DFT results

We ran r²SCAN on the vanadium phosphide VP₄ (C2/c, no. 15) and found that its D_calc is 3.50 g cm⁻³ and its cohesive energy is 4.09 eV atom⁻¹. When BaSi₂B₂O₈ (Pnma, no. 62) is calculated with HSE06, the theoretical bandgap is 7.53 eV.